DFT results

KRaCl3 (R-3) by r2SCAN+rVV10 -> mean electron effective mass 0.48 m_e
KLiPO3F·H2O (P21/c) by r²SCAN -> mean electron effective mass 0.55 m_e
CdCu2SiSe4 (Pmn21) by r²SCAN -> mean electron effective mass 0.13 m_e
K3ErCl6 (P21/c) by r2SCAN+rVV10 -> mean electron effective mass 2.10 m_e
BaLiCsBr4 (P21/m) by r2SCAN+rVV10 -> mean electron effective mass 0.78 m_e
CuPO3 (R-3) by r²SCAN -> mean electron effective mass 0.97 m_e
C30H16N4 (P-1) by r2SCAN+rVV10 -> mean electron effective mass 2.40 m_e
TlNiF6 (P-1) by r2SCAN+U -> mean electron effective mass 5.70 m_e
Sc2Te3 (scandium(III) telluride) (Fddd) by r2SCAN+rVV10 -> mean electron effective mass 0.39 m_e
La3NaSiS7 (P63) by r²SCAN -> mean electron effective mass 1.20 m_e
ZrHfEuRaO6 (F-43m) by r²SCAN -> mean electron effective mass 0.51 m_e
Cs3HF2 (P-3m1) by r2SCAN+rVV10 -> mean electron effective mass 0.55 m_e
PdC10N2H8Br2Cl2 (P-1) by r2SCAN+rVV10 -> mean electron effective mass 20.00 m_e
Sr2GeI6 (R-3m) by r2SCAN+rVV10 -> mean electron effective mass 0.43 m_e
ScMnKS3 (Cmcm) by r²SCAN -> mean electron effective mass 1.80 m_e
Rb4PoS (R-3m) by r2SCAN+rVV10 -> mean electron effective mass 0.31 m_e